Calculated properties

## Ag(111) on Ga2O3(0001) (corundum structure)
r2SCAN+rVV10 results
vertical distance across the interface: 2.20 Å